At the DFT (r2SCAN) level, WMoSi in F-43m (on the lattice of WRuSi) shows an electronic density of states near the Fermi level (within about 0.2 eV) of 0.600 states/eV per atom and a mean Fermi velocity ⟨v_F⟩ of 5.869 10⁵ m/s.